Mg₃Ni₂Ga in Fd-3m / DFT-r2SCAN / shortest Ni–Ga bond length: 2.45 Å / shortest Mg–Ni bond length: 2.75 Å
CaGdO(BO₃) in Pnma / r2SCAN shifted to the HSE06 gap / threshold energy for direct absorption of 1 per micrometer: 6.10 eV / calculated energy difference ΔE (absorption onset minus band gap): 0.28 eV / threshold energy for direct absorption of 10 per micrometer: 6.60 eV / linear absorption coefficient (direct transitions, 589 nm): 0.00 per μm / ideal solar cell efficiency for a 0.5 μm thick absorber with direct absorption only: 0.0 %
CaIn(BO3)2 in R-3 / DFT-r2SCAN / elastic constant C15: -9.2 GPa
YNi₅P₃ in Cmcm / DFT-r2SCAN / lightness in the CIE L*a*b* color space: 77 / a* coordinate in CIELAB color space: -3 / b* value: 9 / C* (CIELAB color): 9
Cu₃Au₃Ga₂ in R32 / DFT-r2SCAN / C_abs/V of a small sphere in water (400–700 nm): 14 μm²/μm³ / C_abs/V of a small sphere in water (700–1350 nm): 3.9 μm²/μm³
HoPtAs in P63/mmc / DFT-r2SCAN / resistivity–mean free path product along the worst axis: 45.9 ×10⁻¹⁶ Ω m²
TiRuTe in F-43m / DFT-r2SCAN / E_f: -0.69 eV per atom
Na₂InVBr₆ in P1 / r2SCAN+U+rVV10 shifted to the HSE06 gap / refractive index at 589 nm at 22° to the c axis: 1.68 / principal refractive index at 589 nm (50° from b): 1.80 / refractive index at 589 nm in a direction 42° from the a axis: 2.05
LaSc₄Al₅ in P4/mmm / DFT-r2SCAN / absorptive part of the interband relative permittivity at 3 eV: 13 / absorptive part of the interband relative permittivity at 5 eV: 5.8
FePdAs in P2₁/m / DFT-r2SCAN / average Bader volume per Fe atom: 10.6 Å^3 / average Bader volume per Pd atom: 16.6 Å^3 / average Bader volume per As atom: 16.7 Å^3
quadruple perovskite CeCu3Fe4O12 in Im-3 / r2SCAN+U / cerium electric field gradient (V_zz): 0.00 ×10²¹ V/m² / copper electric field gradient (V_zz): -11.2 ×10²¹ V/m² / asymmetry parameter η of the Cu EFG tensor: 0.32 / Cu quadrupolar coupling magnitude: 59.4 MHz / frequency of the uppermost Cu NQR line: 30.2 MHz / iron electric field gradient (V_zz): -1.19 ×10²¹ V/m²
DyNiAl₂ in Cmcm / DFT-r2SCAN / C_abs/V of a small sphere in water (400–700 nm): 18 μm²/μm³ / C_abs/V of a small sphere in water (700–1350 nm): 4.8 μm²/μm³
La3Al2Ge2 in C2/m / DFT-r2SCAN / 4s-projected electron count per Ge site in the occupied bands: 1.3 / band center ε_4s − E_F of occupied Ge states: -8.10 eV / 4p-projected electron count per Ge site in the occupied bands: 2.9 / band center ε_4p − E_F of occupied Ge states: -1.79 eV
La4BiSbTe2 in P2/m / r2SCAN+rVV10 / average Bader volume per La atom: 24.8 Å^3 / average Bader volume per Bi atom: 45.7 Å^3 / average Bader volume per Sb atom: 44.6 Å^3 / average Bader volume per Te atom: 44.0 Å^3
TiSnS₂ in P3m1 / r2SCAN+rVV10 (remark: elastically unstable) / theoretical density: 4.65 g/cm³
K₂PbZrTe₄ in P2/m / r2SCAN+rVV10 shifted to the HSE06 gap / long-wavelength index of refraction: 3.12 / optical permittivity ε_opt: 9.74 / optical constant n at 589 nm: 2.99 / birefringence Δn at long wavelengths: 0.705 / refractive-index anisotropy at 589 nm: 0.631 / threshold energy for direct absorption of 1 per micrometer: 1.15 eV
InGeSe₃ in P-31m / r2SCAN+rVV10 shifted to the HSE06 gap / long-wavelength index of refraction: 2.91 / optical permittivity ε_opt: 8.45 / optical constant n at 589 nm: 3.39 / birefringence Δn at long wavelengths: 0.300 / refractive-index anisotropy at 589 nm: 0.457 / threshold energy for direct absorption of 1 per micrometer: 2.08 eV
MnPd5P in P4/mmm / DFT-r2SCAN (remark: metallic, and in good metals electrons carry most of the heat) / Pugh's ratio B/G: 2.69 / longitudinal sound velocity v_L: 5.09 km/s / v_t: 2.54 km/s / average sound velocity: 2.85 km/s / T_D: 345 K / κ_L,min: 0.93 W/mK
FeS₆F₂ in P-1 / r2SCAN+rVV10 / elastic constant C11: 41.1 GPa / elastic constant C12: 4.3 GPa / elastic constant C13: 8.9 GPa / elastic constant C22: 49.6 GPa / elastic constant C23: 21.0 GPa / elastic constant C33: 63.9 GPa
CaGa₄O₇ in Pmn2₁ / r2SCAN shifted to the HSE06 gap / threshold energy for direct absorption of 1 per micrometer: 4.55 eV / calculated energy difference ΔE (absorption onset minus band gap): 0.08 eV / threshold energy for direct absorption of 10 per micrometer: 5.23 eV / linear absorption coefficient (direct transitions, 589 nm): 0.00 per μm / ideal solar cell efficiency for a 0.5 μm thick absorber with direct absorption only: 0.0 %
Sr₂CaPaO₆ in P2₁/c / DFT-r2SCAN / site-projected magnetic moment of Pa: 0.07 μ_B
RbCuIrBr₆ in C2 / r2SCAN+rVV10 shifted to the HSE06 gap / n (E ∥ b, λ = 589 nm): 2.09 / refractive index at 589 nm at 13° to the c axis: 1.96 / refractive index at 589 nm in a direction 13° from the a axis: 2.20
Ag₂InAl₂ in P4/mbm / DFT-r2SCAN / absorptive part of the interband relative permittivity at 3 eV: 8.7 / absorptive part of the interband relative permittivity at 5 eV: 2.5
MoSb₂ in Cmc2₁ / DFT-HSE06 / calculated E_g: 0.00 eV